Compound & Space group & System & Method & Remark & Formation energy [eV per atom] & experiment \\
\hline
MnNi3 & I4/mmm & - & PBEsol & - & -0.07 & - \\
CdSnCl6 & P312 & - & MACE-MPA-0 (machine-learned potential) & - & -1.05 & - \\
orthorhombic CaCu2SiSe3Te & Amm2 & Cm order with 41% unlike pairs & rMS-RPBEl & doubtful: it includes the strain energy of another functional's geometry & -0.54 & - \\
rhombohedral PdAu2Al4 & R-3m & - & r2SCAN & - & -0.45 & - \\
tetragonal Rh5GaAs & P4/mmm & - & PET-OMat-S (machine-learned potential) & - & -0.27 & - \\
β-Lu2Si2O7 & - & - & MACE-MPA-0 (machine-learned potential) & - & -3.46 & - \\
B2 CaO & - & - & RPA@r²SCAN & - & -2.73 & CaO (lime, Fm-3m): formation enthalpy -635.09 kJ/mol, or -3.2911 eV/atom (298 K, calorimetry) \\
RuGaCl6 & R-3 & - & LDA & doubtful: it includes the strain energy of another functional's geometry & -0.94 & - \\
CsRbAgP & P21/m & - & PBEsol & - & -0.32 & - \\
Ag4InSn2Sb & Pmm2 & - & PET-OMat-S (machine-learned potential) & - & 0.03 & - \\
SnGe2SSe5 & Cm & - & r²SCAN+D3(BJ) & - & -0.27 & - \\
orthorhombic Nb5VCoAu & Pmm2 & - & PET-OMat-S (machine-learned potential) & - & -0.02 & - \\
tetragonal YScRh2Te2 & P-4m2 & - & LDA & - & -1.15 & - \\
HfMo3N2 & P4mm & - & r2SCAN & - & -0.76 & - \\
InAl3N2As2 & R3m & - & PBEsol & - & -0.38 & - \\
MgZn6S7 & R3m & - & HSE06 & - & -1.03 & - \\
Mg3STe2 & Imm2 & - & PBEsol & - & -0.99 & - \\
monoclinic Sn5GeSe6 & C2/m & - & PBEsol & - & -0.40 & - \\
tetragonal Ta3As2 & P4/m & - & r2SCAN & - & -0.45 & - \\
cubic Mn3Ga & Fm-3m & - & BEEF-vdW & not the ground state; doubtful & 0.00 & - \\
BaLaCuS2Se & Cmcm & - & BLYP & doubtful: it includes the strain energy of another functional's geometry & -1.84 & - \\
orthorhombic Ag5PO4F2 & Amm2 & - & PBEsol & - & -0.99 & - \\
CoCuO4 & I41md & - & rev-vdW-DF2 & doubtful: it includes the strain energy of another functional's geometry & -0.70 & - \\
Li3PSe4 & Pmn21 & - & HSE06 & - & -0.88 & - \\